Computed values

Measurements on Fe (α) find a work function of 4.5 eV (Richardson value, thermionic emission).
Q: What does MGGAC give for the (11-20) face of Fe (space group P6/mmm, hexagonal) (5.7 Å slab) (remark: doubtful)?
A: The work function is 5.2 eV.

Q: What does PBEsol give for the (100) face of Pd7Mn3 (space group C2/m, monoclinic) (6.8 Å slab) (remark: not the ground state)?
A: The work function is 4.5 eV.

Task: estimate the AM05 result for the (100) face of SnInMg2Sr (space group I4mm, tetragonal) (7.0 Å slab).
Answer: work function 2.9 eV

Task: estimate the BEEF-vdW result for the (001) face of CoLaO3 (space group Pnma, orthorhombic) (10.8 Å slab).
Answer: work function 5.4 eV